Calculated properties

r²SCAN on r²SCAN+rVV10 geometries run on bare Mo(110), surface Mo atom (bonded to 10 Mo, and to 2 Cl of the adsorbate; 0.1 Å above the adsorbate-free surface's top heavy atom) beside reacted GaCl3 (split into Ga (on Mo) and 3 × Cl (on Mo)), coverage 0.89 per nm² (remark: other products may be lower) finished: ground-state QTAIM charge of Mo = 0.26 e, Q_Bader of Mo (final state, incl. core-hole charge) = -0.15 e